Simulation summary

lanthanum silver aluminum silicide (LaAgAlSi$_{2}$) (I4mm) by r²SCAN → resistivity times mean free path, ρλ (along c) 46.54 10⁻¹⁶ Ω m²
Sr$_{2}$PdGa$_{3}$ intermetallic (P-6m2) by r²SCAN → resistivity times mean free path, ρλ (along c) 28.06 10⁻¹⁶ Ω m²